| crystal | symmetry | case | functional | atomic volume [Å³/atom] |
|---|---|---|---|---|
| cubic Ga3Zn | Pm-3m | - | AM05 | 17 |
| monoclinic Mo4TaTi | P2/m | (001) plane strained biaxially by +1.5% | LDA | 16 |
| WMoS2Se2 | P3m1 | +3% biaxial strain in the (0001) plane | GFN1-xTB (tight binding) | 19 |
| monoclinic TaW | P2/m | -0.5% axial strain in the [100] direction | PET-MAD-S 1.6 (machine-learned potential) | 17 |